## molybdenum iodide MoI3 [P-62m, no. 189]
r²SCAN+rVV10 results
density: 5.50 g/cm3
atomization energy per atom: 2.96 eV/atom

## LiFeO2 [P-31m]
r²SCAN+U results
cell volume per atom: 8.6 Å3/atom

## BaIn2SiS6 [P1, no. 1]
Slack's formula on r²SCAN+rVV10's elastic constants results
Slack-model lattice thermal conductivity κL at 300 K: 1.2 W/m-K

## manganese oxide Mn2O3 [R-3, no. 148]
HSE06 results
theoretical smallest valence-to-conduction band separation at the same k-point: 2.55 eV
density: 5.15 g/cm3
lab value: Mn2O3 (bixbyite, Tl2O3 type, Ia-3): density = 5.032 g/cm³ (298 K, X-ray density); Mn2O3 (ζ, perovskite, P-1): band gap = 0.45 eV (direct)